Computed values

With r2SCAN, we obtain for Hf in Al at 450 K a volume change per dissolved impurity atom of 7.57 Å^3.